{"compound": "Ta substituting for W at the (112)[1-10] symmetric tilt grain boundary in C11b WSi2", "system": "substituting on the most open W site, one solute atom per 0.82 nm²", "method": "r²SCAN", "remark": "not checked against measurements", "E_seg relative to a substitutional site in bulk WSi₂ (negative if bound) [eV]": -0.66}